Computed values

Compound & Case & Method & Remark & Result \\
\hline
bare rutile GeO2(110) & ordered monolayer of the amine C4H11N (R-NH2 → RNH2*, R = butyl), 4.2 molecules per nm², 3 per cell & BEEF-vdW on rev-vdW-DF2 geometries & not checked against measurements; sensitive to the slab's thickness; not every molecule is bonded to the surface & ΔE$_{rxn}$ per molecule (vs uncoated surface + gas, negative if favourable) -1.33 eV \\
pristine (111) facet of Ni & ordered monolayer of the phosphonic acid C2H7O3P (R-PO(OH)2 → RPO3H* + ½ H2, R = ethyl), Γ = 4.81 molecules nm⁻², 1/cell & optB88-vdW on rev-vdW-DF2 geometries & not checked against measurements & ΔE$_{rxn}$ per molecule (vs uncoated surface + gas, negative if favourable) -1.79 eV \\
H-saturated diamond(111) with a single H bonded to each surface C atom & ordered monolayer of the alkene C12H7F17 (C-H* + R-CH=CH2 → C-CH2CH2R*, R = 1H,1H,2H,2H-perfluorodecyl), Γ = 3.04 molecules nm⁻², 1/cell & optB88-vdW on rev-vdW-DF2 geometries & not checked against measurements & ΔE$_{rxn}$ per molecule (vs uncoated surface + gas, negative if favourable) -1.54 eV \\
bare RuAl(110) & ordered monolayer of the phosphonic acid C12H27O3P (R-PO(OH)2 → RPO3H* + ½ H2, R = dodecyl), 3.19 molecules per nm², 2 per cell & r2SCAN+rVV10 on rev-vdW-DF2 geometries & not checked against measurements; r2SCAN+rVV10's magnetism here may be an artefact & ΔE$_{rxn}$ per molecule (vs uncoated surface + gas, negative if favourable) -3.00 eV; substrate workfunction (WF) before SAM deposition 4.82 eV \\
bare tetragonal SrTiO3(001), TiO2-ended & ordered monolayer of the alcohol C10H5F17O (R-OH → RO* + H*, R = 1H,1H,2H,2H-perfluorodecyl, H* on a surface anion), 3.3 molecules per nm², 1 per cell & rev-vdW-DF2 & not checked against measurements & ΔE$_{rxn}$ per molecule (vs uncoated surface + gas, negative if favourable) -1.95 eV; area-normalized reaction energy with respect to the uncoated substrate and the vapor (negative values favorable) -6.5 eV/nm² \\
pristine (111) facet of Au & ordered monolayer of the phosphonic acid C6H2F5O3P (R-PO(OH)2 → RPO3H* + ½ H2, R = pentafluorophenyl), Γ = 3.92 molecules nm⁻², 2/cell & BEEF-vdW on rev-vdW-DF2 geometries & not checked against measurements; without the herringbone reconstruction & ΔE$_{rxn}$ per molecule (vs uncoated surface + gas, negative if favourable) -0.34 eV; substrate workfunction (WF) before SAM deposition 5.39 eV \\
uncoated rutile-phase TiO$_2$(110) & ordered monolayer of the phosphonic acid C6H6F9O3P (R-PO(OH)2 → RPO3H* + H*, R = 1H,1H,2H,2H-perfluorohexyl, H* on a surface anion), Γ = 2.09 molecules nm⁻², 2/cell & optB88-vdW on rev-vdW-DF2 geometries & not checked against measurements; sensitive to the slab's thickness & ΔE$_{rxn}$ per molecule (vs uncoated surface + gas, negative if favourable) -3.45 eV \\